With optB88-vdW, we obtain for FeNi2Te4 (#12) a magnetic moment per atom of 0.1 μB/atom.

With HSE06, we obtain for CuAl2O4 (Fd-3m) (-0.5% uniaxial strain along [111]) a magnetic moment per atom of 0.1 μB/atom.

With r²SCAN+rVV10, we obtain for CrCoPt6 (#99) (biaxially strained by +2% in the (001) plane) a magnetic moment per atom of 0.0 μB/atom.

With PBEsol, we obtain for Ti2Si5C5Sn2 (#160) a magnetic moment per atom of 0.0 μB/atom.

With vdW-DF2, we obtain for PuSe (Pm-3m) a magnetic moment per atom of 3.0 μB/atom.

Calculations on CaNiO2 (Pmmn) (at 2 GPa) with PBEsol yield a magnetic moment per atom of 0.5 μB/atom.

Calculations on ScCo2Ga4 (#139) (at 8 GPa) with PBEsol yield a magnetic moment per atom of 0.0 μB/atom.

Calculations on V2MnRu3 (#123) with WC (remark: not the ground state) yield a magnetic moment per atom of 0.7 μB/atom.

With OFR2, we obtain for NiNbGe2 (#129) (FM ordering) a magnetic moment per atom of 0.1 μB/atom.

With HSE06, we obtain for Mn2Ag2AsS6 (#12) (56% unlike-species pairs, C2/m ordering) (remark: doubtful: the cells may differ in a second way, such as a distortion that only some of them made, so their differences needn't come from the stated change) a magnetic moment per atom of 0.6 μB/atom.

With r2SCAN, we obtain for Nd2Co2Al (#71) (at 10 GPa) a magnetic moment per atom of 1.3 μB/atom.

Calculations on Fe4PtNi (Cmmm) (-1.6% biaxial strain in the (001) plane) with MVS yield a magnetic moment per atom of 2.1 μB/atom.